BiAsSe$_3$ in R3m, two-dimensional (2D) nanosheet, 3-layer slab
functional: r2SCAN meta-GGA
ionization energy: 5.66 eV

Tl$_3$OAt in P6$_3$/mmc, (11$\bar{2}$0) surface plane, d$_{slab}$ = 10.8 Å
functional: HSE06 hybrid DFT
ionization energy: 5.14 eV

HfSeH$_2$ in R$\bar{3}$m, two-dimensional (2D) nanosheet, 3-layer slab
functional: rev-vdW-DF2
ionization energy: 5.65 eV

HBiSe2O6 in Cmc21, sheet, 2 layers
functional: rVV10
remark: doubtful
ionization energy: 5.73 eV

Ga5P3As2 in Imm2, (010) surface, 9.8 Å film
functional: rSCAN
ionization energy: 5.52 eV

AlB$_2$N$_3$ in P6$_3$/mcm, two-dimensional (2D) nanosheet, 3-layer slab
functional: r²SCAN+rVV10
ionization energy: 5.55 eV

TlHBr$_2$ in I4/mcm, (100) surface plane, d$_{slab}$ = 3.7 Å
functional: TASK
ionization energy: 6.82 eV

InGa$_4$As$_4$Sb in Cm, (010) surface plane, d$_{slab}$ = 8.2 Å
functional: DFT-LDA
ionization energy: 4.98 eV